Q: What does LAK on r2SCAN geometries give for an H atom (neighbours Ga at 1.73 Å (which has 2 O), Zn at 1.78 Å (4 O), Zn at 2.24 Å (4 O); nearest O at 2.66 and 2.67 Å) at an O vacancy holding one H (charge 0; as H on metal; the missing O was bonded to 1 Ga and 2 Zn; nearest metals Zn at 1.6 Å, Zn at 1.8 Å, Ga at 2.2 Å, Zn at 3.3 Å and Ga at 3.3 Å) in low-density amorphous InGaZnO₄ (5.53 g/cm³) (remark: a learned potential made the glass; this form is never the stable one in HSE06)?
A: The integrated s spin density within the atom's PAW sphere is 0.024 electrons.